Calculations on a surface Co atom (bonded to 9 Co, and to N of the adsorbate; 0.2 Å above the adsorbate-free surface's top heavy atom; one of 2 alike) beside intact adsorbed SiMe2(NMe2)2 on bare Co(0001) (coverage 1.19 per nm²) with RPBE ΔSCF on r2SCAN+rVV10 geometries (remark: its lab check passed, but had no case like this; its calibration, in a metal, may not carry over; about the mean of a spin-split line) yield a Co 2p3/2 binding energy (referenced to the Fermi level, calibrated to one measured line) of 778.12 eV. Calculations on a surface Co atom (bonded to 7 Si, and to C of the adsorbate; 0.5 Å below the adsorbate-free surface's top heavy atom) beside reacted HCOOH (split into OH (on Si) and CHO (on Co and Si)) on (111)-oriented CoSi2 with a bare surface ending in the atomic planes Si, Co, Si (0.91 nm⁻² coverage) with RPBE ΔSCF on r2SCAN+rVV10 geometries (remark: its lab check passed, but had no case like this; its calibration, in a metal, may not carry over; other products may be lower) yield a Co 2p3/2 binding energy (referenced to the Fermi level, calibrated to one measured line) of 779.00 eV.